Computed values

r2SCAN run on ordered YMg0.5Zn1.5 [P-3m1, No. 164] finished: bare plasma frequency ωpl = 3.16 eV, rms band velocity at the Fermi level = 3.82 ×10⁵ m/s, figure of merit ρ0λ = 20.4 ×10⁻¹⁶ Ω m², minimum unscreened plasma frequency = 2.97 eV, largest intraband plasma frequency = 3.52 eV, ρλ along the most favorable axis = 17.1 ×10⁻¹⁶ Ω m²
r2SCAN run on La-Hf-Nb-Ir compound LaHfNbIr2 [I-4m2, No. 119] finished: bare plasma frequency ωpl = 3.86 eV, rms band velocity at the Fermi level = 4.87 ×10⁵ m/s, figure of merit ρ0λ = 16.6 ×10⁻¹⁶ Ω m², minimum unscreened plasma frequency = 2.57 eV, largest intraband plasma frequency = 4.36 eV, ρλ along the most favorable axis = 13.2 ×10⁻¹⁶ Ω m²